Calculated properties

formula  symmetry  theory  average In-site bond length (7 nearest neighbors) [Å]
Nb2CoInS2  Pm  PBE  2.761
InScO₃  P2/m  PBE  2.318